{"compound": "Ca2Ag5Au4", "space_group": "Fmmm", "method": "r²SCAN", "Ca 3d projected DOS at the Fermi level (states/eV per Ca atom)": 0.26, "Ag 4d projected DOS at the Fermi level (states/eV per Ag atom)": 0.046, "Au 5d projected DOS at the Fermi level (states/eV per Au atom)": 0.047}
{"compound": "Hf₂ZrIn", "space_group": "I4/mmm, tetragonal", "method": "r²SCAN", "Hf 5d projected DOS at the Fermi level (states/eV per Hf atom)": 0.96, "Zr 4d projected DOS at the Fermi level (states/eV per Zr atom)": 0.62, "In 5s projected DOS at the Fermi level (states/eV per In atom)": 0.054, "In 5p projected DOS at the Fermi level (states/eV per In atom)": 0.48}